(010) SiO₂ surface (space group No. 9), 12.8 Å film / PBEsol+D3(BJ) / ionization potential (IP): 6.0 eV [experiment: SiO2 (amorphous): ionisation energy = 9.4 eV]
(112̄0) CdZnS₂ surface (space group No. 160), 7.9 Å film / vdW-DF-cx / ionization potential (IP): 6.1 eV
LiNiO6I (space group P312), (11-20) surface, 9.9 Å film / vdW-DF2 / ionization potential (IP): 7.4 eV
monoclinic InSe, freestanding sheet, 3 layers / PBE+D3(BJ) / ionization potential (IP): 5.5 eV
(110) GaAlN₂ surface (space group No. 123), 10.3 Å film / GGA-PBEsol / ionization potential (IP): 4.4 eV
(001) BaH₂ surface (space group No. 62), 7.8 Å film / HSEsol / ionization potential (IP): 4.3 eV
(010) Ga₂Al₃P₄As surface (space group No. 8), 3.9 Å film / revPBE / ionization potential (IP): 5.6 eV
(0001) AgCu₃O₂ surface (space group No. 166), 9.2 Å film / GGA-PBE / ionization potential (IP): 5.4 eV